- 2D In2Se3 (monolayer, structure type α-In2Se3), with +4% strain applied biaxially, polarization flipped uniformly at constant lattice parameters: HSE06 on r²SCAN+rVV10 geometries (remark: not checked against measurements; not at this method's own saddle) switching barrier 150.51 meV per 5-atom cell
- α-In2Se3-structured Ga2Se3 single layer, with -4% strain applied biaxially, polarization flipped uniformly at constant lattice parameters: LDA (remark: not checked against measurements; the gap closes away from the polar form, so it's sensitive to the k-mesh) switching barrier 43.47 meV per 5-atom cell
- α-In2Se3-structured Ga2S3 single layer, with +1% strain applied biaxially, polarization flipped uniformly at constant lattice parameters: PBEsol (remark: not checked against measurements) switching barrier 108.28 meV per 5-atom cell
- α-In2Se3-structured In2S3 single layer, with -1% strain applied biaxially, polarization flipped uniformly at constant lattice parameters: r²SCAN+rVV10 (remark: not checked against measurements) switching barrier 17.81 meV per 5-atom cell